We ran HSE on MgAg2SiPo4 (I-4) (remark: without spin-orbit coupling) and found that its theoretical VBM–CBM gap is 0.43 eV.
When BeAl4S7 (C2/m, #12) is calculated with r²SCAN, the formation enthalpy is -1.15 eV atom⁻¹.
We ran AMSET (on r2SCAN's bands) on Sr2LaAlGe2O9 (P3m1) (wavelength: 248, thickness: 2000, diameter: 50, bias: 3, gap: G0W0, bands: semilocal) and found that its photodiode electron mobility μn is 157.8 cm²/Vs and its μp in the photodiode is 10.5 cm²/Vs.
When the (0001) surface of Ba3Sn2SbO9 (P-3m1) is calculated with r²SCAN, the surface energy σ is 0.70 J/m².
We ran HSE on Cr4Ga (R-3m, #166) and found that its theoretical minimum direct band gap is 0.43 eV.
When the (010) surface of HgCd2SeS2 (Cmc21) is calculated with r2SCAN+rVV10, the surface energy σ is 0.42 J/m².
We ran r²SCAN on Ag4Au3Zn (P4/mmm, #123) and found that its modulus of elasticity in shear is 27 GPa and its E is 75 GPa.
We ran r²SCAN on Mn2Co4AlSn (11-23) (R-3m, #166) and found that its work function is 4.36 eV.
When the (20-21) surface of Ti2InN (P63/mmc) is calculated with r²SCAN, the surface energy σ is 1.63 J/m².
We ran r²SCAN on Mg3TiSn2N6 (Pmc2_1, #26) and found that its volume per atom is 13.3 Å³/atom.
When Mg2AlN2 (P-3m1) is calculated with r2SCAN+rVV10, the modulus of elasticity in shear is 47 GPa and the E is 122 GPa.
We ran HSE on ordered Ga0.2Al0.8As (R3m, #160) and found that its volume per atom is 22.9 Å³/atom.
When chalcopyrite lithium indium telluride (I-42d, #122) is calculated with rev-vdW-DF2, the magnetic moment per atom is 0.00 μ_B/atom.
When Pd5AuGe (P4/mmm, #123) is calculated with r2SCAN, intrinsic part, bands filled at 300 K, the spin-Hall conductivity (SHC) at the r²SCAN level is 458 ħ/e S/cm and the r2SCAN spin Hall conductivity with spin polarization parallel to the spin current is 2 ħ/e S/cm.
We ran r²SCAN on LuSc3Se4 (Pm-3m) and found that its crystal density is 6.22 g/cc, its decomposition energy (negative if stable) is 37 meV per atom, its cohesive energy of the solid is 5.11 eV atom⁻¹ and its density of states at the Fermi level is 0.58 per eV per atom.
When La6CuCd2 (P-62m, #189) is calculated with GGA-PBEsol, the magnetic moment per atom is 0.00 μ_B/atom.
We ran r2SCAN, for the best-conducting or the mean polarisation on ScHfN2 (R-3m) (wavelength: 633, thickness: 10) and found that its lowest plasmon energy (best-conducting or mean polarization) is 2.51 eV.
When ordered AuIn0.5Ga1.5 (P-4m2, #115) is calculated with r²SCAN, the crystal density is 9.83 g/cc, the decomposition energy (negative if stable) is 23 meV per atom, the cohesive energy of the solid is 3.18 eV atom⁻¹ and the density of states at the Fermi level is 0.30 per eV per atom.
We ran r²SCAN on a (0001)-oriented surface of divanadium carbide (V2C) (P-3m1, #164) and found that its surface energy σ is 2.96 J/m².
When TlLaHg6Ti8O24 (Pm-3, #200) is calculated with r2SCAN+rVV10, the crystal density is 8.38 g/cc and the cohesive energy of the solid is 5.38 eV atom⁻¹.
We ran PBE0 on ZnHfF6 (Fm-3m, #225) and found that its theoretical minimum direct band gap is 9.88 eV, its crystal density is 4.53 g/cc and its decomposition energy (negative if stable) is -31 meV per atom.
We ran r2SCAN+rVV10 on HgNbHS2 (P-6m2, #187) and found that its bulk elastic modulus is 47 GPa.
When niobium oxynitride (NbON) (Pbca, #61) is calculated with r2SCAN+rVV10, the magnetic moment per atom is 0.00 μ_B/atom.
We ran r²SCAN on MnCr2O6 (001) (P4_2/mnm, #136) and found that its surface energy σ is 1.28 J/m².
When MnPtAs (F-43m, #216) is calculated with r²SCAN, the crystal density is 10.04 g/cc, the decomposition energy (negative if stable) is 130 meV per atom, the cohesive energy of the solid is 4.43 eV atom⁻¹ and the density of states at the Fermi level is 0.29 per eV per atom.
When ordered Ge0.5Si0.5As (Cm, #8) is calculated with r²SCAN, the theoretical minimum direct band gap is 0.85 eV.
When CsCuO (Ibca) is calculated with Boltzmann equation in the hybrid HSE06, the off-diagonal fraction κOD/κL at room temperature from phonon Boltzmann transport at the HSE06 level is 41.72 %, the ratio of largest to smallest principal lattice thermal conductivity at room temperature from the phonon Boltzmann equation at the HSE06 level is 1.56, the lowest principal lattice thermal conductivity (LTC) at room temperature from an HSE06 phonon BTE calculation is 0.33 W/(m K), the average fractional linewidth Γ/ω at room temperature from the HSE06 phonon BTE is 7.18 % and the average lattice thermal conductivity at room temperature (HSE06) is 0.43 W/(m K).
When Mo6ReIr (Pm-3) is calculated with r²SCAN, the crystal density is 12.84 g/cc, the decomposition energy (negative if stable) is 41 meV per atom, the cohesive energy of the solid is 6.11 eV atom⁻¹ and the density of states at the Fermi level is 0.79 per eV per atom.
We ran r2SCAN+U on Ti3GeO8 (P-4m2, #115) and found that its bulk elastic modulus is 200 GPa.
When Lu3BiMo2O12 (P-1, #2) is calculated with r2SCAN+U, the modulus of elasticity in shear is 53 GPa and the E is 138 GPa.
We ran r²SCAN on Zr3NiO (Cmcm, #63) (spin-orbit: if heavy) and found that its r2SCAN square-wire resistivity ρ (w = 8 nm, T = 300 K, any SOC correction included) is 60.6 micro-ohm cm.
We ran r2SCAN+U on TaVO4 (Pmm2, #25) and found that its bulk elastic modulus is 226 GPa.